First-principles data

formula	case	theory	remark	mean bond length of Cl bound to 1 cation (at the face with the lower vacuum level) [Å]	mean Bader charge of Cl bound to 1 cation (at the face with the lower vacuum level) [e]	average bond length of 2-fold coordinated Cl at the surface with the lower vacuum level [Å]	⟨q_Bader⟩ of Cl bound to 2 cations at the lower-E_vac surface [e]	average bond length of 3-fold coordinated O at the surface with the lower vacuum level [Å]	⟨q_Bader⟩ of O bound to 3 cations at the lower-E_vac surface [e]
a free-standing (111) film of 5 cation layers cut from monoclinic (P21/c) Hf0.5Zr0.5O2	Hf and Zr in alternate planes, with 3 HCl taken up on each face per 49 Å² cell	r2SCAN+rVV10	not checked against measurements; sensitive to the arrangement of H	2.52	-0.69	2.70	-0.69	2.10	-1.29